DD-RSH-CAM run on rocksalt strontium monoxide (space group #225), Li replacing Sr (remark: further charges may be stable) finished: trap level Et − Ev (+/0) = 1.72 eV, trap depth Ec − Et (+/0) = 4.67 eV